Simulation summary

formula & space group & system & method & remark & electron mobility at 300 K (in the strained plane, on average) [cm²/(V s)] & hole mobility at 300 K (normal to the strained plane) [cm²/(V s)] \\
\hline
B2NP & I-42d & -3.6% biaxial strain in the (001) plane & PBEsol on HSE06 bands + SOC & doubtful & 839.9 & 352.9 \\